Compound  Symmetry  Case  Theory  Result
Si(111) with a full monolayer of H, one bound to each top Si atom  -  B atom (bonded to 4 H, and to Si of the surface) of intact adsorbed BH3, θ = 0.87 nm⁻²  r2SCAN on r2SCAN+rVV10 geometries  initial-state Bader charge of B (no core hole) 1.68 e; Q_Bader of B (final state, incl. core-hole charge) -0.22 e; gain in QTAIM electron population of the adsorbate due to the core hole (exaggerates the charge transfer) 0.28
MoP  P6̄m2  interstitial B diffusion, highest TS for [001] diffusion, B coordination: 3 Mo + 3 P  DFT (r2SCAN)  QTAIM atomic charge q(B) -0.22 e; V_Bader(B) 7.2 Å³